| crystal | space group | case | theory | remark | result |
|---|---|---|---|---|---|
| cubic zinc sulfide | - | diffusion of S-site N via S vacancies, path: the lowest for long-range travel, charge +1 | PBEsol | not checked against measurements | E_m 2.69 eV; migration volume ΔV_m = ∂E_m/∂P -6.7 Å3; dE_m/dε for in-plane biaxial strain, (001) plane (ε > 0 in tension, min. over orientations) -113 meV/%; highest slope of migration energy vs. tensile biaxial strain in the (001) plane among hop orientations 177 meV/%; min. dE_m/dε over orientations (uniaxial stress ∥ [110], tensile ε > 0) -58 meV/%; upper limit over orientations of the slope of hopping barrier versus tensile strain, uniaxial loading along [110] 108 meV/% |
| OH-Si(111) (every atop Si site bearing one OH) | - | etch step (*Si)3Si(OH) + H2O(g) → (*Si)2Si(OH)2 + *SiH (H2O breaking the Si-Si back bond), 1.15 nm² slab model | transition-state theory on HSE06-D3(BJ)//r2SCAN+rVV10 with a CCSD(T) cluster correction | r2SCAN+rVV10 missed its lab check on barriers | decadic logarithm of the barrier-crossing frequency per vacant site in s⁻¹ from the gas at 1 Torr and 25 °C -21.1; decadic logarithm of the barrier-crossing frequency per vacant site in s⁻¹ from the gas at 1 Torr and 250 °C -11.5; decadic logarithm of the barrier-crossing frequency per vacant site in s⁻¹ from the gas at 1 Torr and 600 °C -6.4; log10 k (k in s⁻¹, reaction from the adsorbed state, 25 °C) -21.0; log10 k (k in s⁻¹, reaction from the adsorbed state, 250 °C) -6.6; log10 k (k in s⁻¹, reaction from the adsorbed state, 600 °C) 1.1 |
| a-Ga-Zn-O (Ga:Zn = 1:2) containing an H_i defect | - | structure 1, 156 atoms per cell | r2SCAN + transition-state theory | a learned potential made the glass; the activation energy is too high, to judge by measurements | log₁₀(D / cm² s⁻¹) at 100 °C for E_F = E_CBM, including trapping at q = -1 -17.0; log₁₀(D / cm² s⁻¹) at 200 °C for E_F = E_CBM, including trapping at q = -1 -13.7; log₁₀(D / cm² s⁻¹) at 300 °C for E_F = E_CBM, including trapping at q = -1 -11.6; log₁₀(D / cm² s⁻¹) at 400 °C for E_F = E_CBM, including trapping at q = -1 -10.1 |
| wurtzite AlN | P63mc | Ge on Al's site next to Hf on Al's site, in its lowest form at each charge | HSE06 | not checked against measurements | charge-state -2 relaxation volume, Fermi level pinned to the valence band edge 17.8 Å3; relaxation volume in charge state -2 with the Fermi level at the conduction band minimum 3.8 Å3; formation energy shift per percent of tensile biaxial (001) strain, q = -2, at E_F = E_V -510 meV/%; dE_f/dε for uniaxial stress ∥ [100] (ε > 0 in tension, q = -2, E_F = E_VBM, min. over orientations) -187 meV/%; strain coefficient of the formation energy (tension positive) for uniaxial loading along [100] with free lateral relaxation, most positive over orientations, charge -2, Fermi level at E_V -170 meV/% |
| amorphous InGaZnO4 with a surface OH density of 6.9 nm⁻² | - | band of the symmetric C-H stretch of CH3 bonded to C (3 modes per cell) at the reacting site after the step O-H* + Si(OEt)4 → O-Si(OEt)3* + EtOH, A_cell = 1.2 nm² | r2SCAN+rVV10 | not checked against measurements; one small patch, and a learned potential made the glass; the product may have lower forms | IR intensity per cell with the field normal to the surface 3.1 km/mol |
| α-Al2O3 | R-3c | Mg on Al's site next to Si on Al's site, in its lowest form at each charge | DD-r2SCAN | the pair may not be bound; not checked against measurements | P_min (q = -2, E_F at VBM), lowest principal value of the elastic dipole tensor P_ij (P > 0 for expansion) 7.9 eV; elastic dipole tensor, middle principal component, q = -2, E_F at VBM, positive if the defect expands the lattice 30.7 eV; maximum principal elastic dipole, charge -2, E_F − E_VBM = 0 (positive for expansion) 33.5 eV |
| second transition state for hydrolysis of the In–As bond in the InAs cluster model In(OH)2(H2O)-AsH2 in water | - | 6 further explicit waters, in pure water, hydrolysis; at this point: In-As breaks | B3LYP-D4/C-PCM | - | internuclear distance of the scissile In–As bond to the leaving group 3.415 Å; unsigned wavenumber of the imaginary mode 47 cm-1 |
| baddeleyite-type hafnium oxide | - | Au replacing Hf (AuHf), defect charge -3, off-center Au resembling an interstitial next to a vacancy, scattering by free carriers excluded, 1e20 defects per cm³ | r2SCAN + T-matrix and Boltzmann transport | this method missed its lab check on dopants that give free carriers; the defect's scattering is probably a little low; the host's anharmonic force constants fit less well than usual | average phonon-defect scattering rate at 1.5 THz due to force-constant changes only 61 ns⁻¹; average phonon-defect scattering rate at 2 THz due to force-constant changes only 170 ns⁻¹; average phonon-defect scattering rate at 3 THz due to force-constant changes only 120 ns⁻¹; average phonon-defect scattering rate at 4 THz due to force-constant changes only 110 ns⁻¹; average phonon-defect scattering rate at 6 THz due to force-constant changes only 140 ns⁻¹; average phonon-defect scattering rate at 8 THz due to force-constant changes only 160 ns⁻¹ |
| solution-phase (water) cleavage of Si-H in cluster Si(CH3)3-H representing H-rich SiC or SiCO, by HF2⁻ | - | extra explicit H2O: 3, etchant: 1 mol/L, pathway: direct, no adduct | DLPNO-CCSD(T)/CBS//B3LYP-D4 plus ωB97M-V/SMD solvation | this method missed its lab check | relative Gibbs energy of the pre-reactive complex (25 °C, separated reactants as zero) 28.5 kJ mol⁻¹; ΔG_TS relative to the free reactants at 25 °C (Si–F formed, Si–H broken, H transferred) 103.4 kJ mol⁻¹; free energy of the product complex with respect to the isolated reactants at 25 °C -57.8 kJ mol⁻¹ |
| amorphous In-Ga-O with In:Ga = 2:1 | - | O atom (bonded to 4 In; 3.81 Å from the defect) at an O vacancy holding one H (charge -1; as H on metal; the missing O was bonded to 2 In and 1 Ga; nearest metals Ga at 1.6 Å, In at 1.9 Å, In at 2.4 Å, In at 3.1 Å and Ga at 3.1 Å) | r2SCAN | not checked against measurements; a learned potential made the glass; metals trap two of the electrons, and in HSE06 such forms are almost never as stable as charge +1; without the cell's charged background, about 0.2 eV higher per unit of positive charge; with the core hole its sign may differ | initial-state ΔBE(O 1s) vs. the O mean in the defect-free film 0.15 eV; O 1s binding energy shift in the initial-state approximation, relative to the same atom without the defect 0.03 eV |
| a-InGaZnO (In:Ga:Zn = 3:1:1) | - | O atom (neighbours Ga at 1.86 Å (which has 4 O), In at 2.06 Å (4 O), In at 2.18 Å (6 O)), quenched sample no. 5, free of defects, convolved with a 1 eV broadening function, energies calibrated on the observed peak of ZnO | LAK with a full core hole on r2SCAN geometries | such values missed their lab check; a learned potential made the glass | onset energy of the oxygen K-edge NEXAFS spectrum at the 0.25 Mb level 531.61 eV; spectral centroid E_c of the oxygen K-edge absorption in the range 528 to 548 eV 538.16 eV; 1st peak energy in O K-XANES (of 3 peaks) 535.1 eV; energy position of oxygen K-edge XANES peak 2 of 3 537.2 eV; position of the 3rd of 3 oxygen K-edge X-ray absorption peaks 539.9 eV |
| gas-phase ion-pair formation e⁻ + ZrF(NMe2)2 → ZrF(NMe2)⁻ + NMe2⁺ (rearranged) + e⁻ | - | - | B2GP-PLYP-D3(BJ)//ωB97X-D3(BJ) | not checked against measurements | thermodynamic threshold energy at 0 K 9.21 eV |
| α-In2Se3-type monolayer of GaInSe2Te with Se-Ga-Te-In-Se stacking from the bottom | - | reversed state with the fourfold cation uppermost, in-plane lattice held at the polar value, polar state having the fourfold cation beneath | r2SCAN | not checked against measurements; the gap closes away from the polar form, so it's sensitive to the k-mesh | ΔE relative to the polar phase 296.40 meV per 5-atom cell |
| reaction of Al(OH)2(H2O)–NHAl(OH)2(H2O) (model compound for AlN) with HF and the H3O⁺ ion that cleaves the Al–N linkage in water | - | route starting with metal binding of the new group, in 1 M pre-associated etchant with 3 extra explicit solvent waters | ωB97M-V/C-PCM//B3LYP-D4 | this method missed its lab check; includes the metal's uptake of water; the metal may hold too few waters; forms with a further bridge, which can be much lower, were left out | free energy of the Al–F bond-forming transition state TS1 relative to the isolated reactants at 25 °C -58.3 kJ mol⁻¹; free energy of the product complex with respect to the isolated reactants at 25 °C -167.0 kJ mol⁻¹ |
| amorphous WO3 | - | reaction W-O + HF → W-F + H-O of one molecule with one W-O bond, at one 1.93 Å bond picked as typical, with the attacked W bonded to 6 O, and the leaving O to 2 W at an angle of 109° to the bond | PBE0-D3(BJ) on r2SCAN+rVV10 geometries | a learned potential made the glass; its cells are open ones, with large voids; the attacked bond doesn't fully break | calculated Γ-point band gap of the cell at the transition state 4.49 eV; calculated zone-centre energy gap of the cell at the product geometry 4.54 eV |
| SiO2/GaN(1-100) interface | - | O atom (bonded to 1 Si at 1.60 Å and 1 Ga at 1.84 Å with an angle of 130°; 5.0 Å from the defect's centre; 0.9 Å into the amorphous SiO2 from the interface) at an N vacancy (charge +1; 3.4 Å into the GaN from the interface) in a stack | HSE06 | one small model of the interface | O IAO charge (ground state) -0.85 e |
| amorphous SiO2 with a surface OH density of 4.1 nm⁻² | - | band of the Si-O stretch of O bonded to C and Si (mixed with the C-C stretch of CH3 bonded to C; one mode per cell) at the reacting site after the step O-H* + SiMe3(OEt) → O-SiMe2(OEt)* + CH4, A_cell = 1.5 nm² | PBEsol | not checked against measurements; one small patch, and a learned potential made the glass; the product may have lower forms; rough, from few k-points | absolute IR intensity A per cell (E ∥ surface, both directions summed) 99 km/mol |
| the reaction CH2NH* → CH2N* + H* on Al/Cu-terminated η2-CuAl(001) (axes b < c < a) | - | - | rev-vdW-DF2 | not checked against measurements | surface reaction energy ΔE, each adsorbate in its own cell 0.57 eV |
| aqueous-phase Si-N cleavage by HF + H3PO4 in Si(NH2)3-NHSiH3 (SiN cluster model) | - | associative mechanism, 3 additional explicit waters, preformed etchant complex at 1 mol/L | ωB97M-V/SMD//B3LYP-D4 | this method missed its lab check; probably overstates the barrier, as another protonated group would leave first; a deeper minimum may come first, from which it would be higher; ωB97M-V's Si-N barriers are far below those from measured etch rates | ΔG‡ component at 25 °C from the electronic energy in vacuum 204.7 kJ mol⁻¹; continuum solvation component of the Gibbs free energy barrier at 25 °C -149.7 kJ mol⁻¹; contribution of the zero-point energy change to the free energy of activation at 25 °C -4.3 kJ mol⁻¹; thermal contribution to the activation enthalpy (excluding zero-point energy) at 25 °C -1.7 kJ mol⁻¹; entropy term (-TΔS) of the free energy barrier at 25 °C 1.7 kJ mol⁻¹ |
| a-InGaZnO (In:Ga:Zn = 2:3:1) | - | O atom (neighbours Ga at 1.95 Å (which has 5 O), Zn at 1.99 Å (4 O), In at 2.13 Å (6 O); 3.48 Å from the defect) at an O vacancy (charge 0; the missing O was bonded to 1 In and 2 Ga; nearest metals In at 1.4 Å, Ga at 2.0 Å, Ga at 2.5 Å, Zn at 3.5 Å and Ga at 3.5 Å), convolved with a 1 eV broadening function, energies calibrated on the observed peak of ZnO | LAK with a full core hole on r2SCAN geometries | such values missed their lab check; a learned potential made the glass | onset energy of the oxygen K-edge NEXAFS spectrum at the 0.25 Mb level 532.02 eV; spectral centroid E_c of the oxygen K-edge absorption in the range 528 to 548 eV 538.27 eV; O K-edge XAS peak position (only peak) 534.4 eV |
| bond scission CH3OH* → CH3O* + H* on Mo(110) bearing 1.1 coadsorbed toluene per nm² | - | lateral cell area: 1.75 nm² | harmonic transition-state theory on rev-vdW-DF2 | this method missed its lab check on clean surfaces' barriers | log10(k_f/s⁻¹) at 200 °C 11.7; log10(k_f/s⁻¹) at 300 °C 11.9; log10(k_f/s⁻¹) at 400 °C 12.0; log10 of the backward rate constant in site⁻¹ s⁻¹ at 300 °C and unit coverages -2.3 |
| AuAl2 | Fm-3m | Nb on Au's site | optB86b-vdW on r2SCAN geometries | not checked against measurements | Nb impurity formation energy, referenced to bulk Nb and bulk Au 3.74 eV |
| intermediate in the aqueous cleavage of the Si-O bond of Si(OH)3-OH by OH⁻ | - | no further explicit waters, etchant at 1 mol/L, associative path; at this point: adduct | ωB97M-V/SMD//B3LYP-D4 | - | Wiberg bond order between the central Si and the leaving O 0.66; q_IAO(central Si) 1.87 e; intrinsic atomic orbital (IAO) charge of the departing oxygen -0.94 e |
| near-interface trivalent silicon (two Si back bonds, one O back bond), HfO2 on Si(001) | - | 0.6 Å into the Si from interface 2, the lower (001) face of Si against HfO2, total charge -1, reaction: Si-H → bare Si + H in a nearby bond | r2SCAN + transition-state theory with a kT/h prefactor | one path at one site in one model; a carrier stays in the bands, so the reacting atoms have another charge; the same calculation in HSE06 missed its lab check | log10 of the ZPE-corrected forward rate constant in s⁻¹ at 125 °C -19.0; log10 of the ZPE-corrected forward rate constant in s⁻¹ at 400 °C -5.8; log10 of the backward rate constant in s⁻¹, including ZPE correction, at 125 °C 7.3; log10 of the backward rate constant in s⁻¹, including ZPE correction, at 400 °C 9.8 |